First-principles data

wurtzite CdS, substitutional Y on the Cd site; DD-RSH-CAM; minimum Y–S interatomic distance in charge state +1: 2.58 Å; off-centre displacement of the Y atom at charge +1: 0.07 Å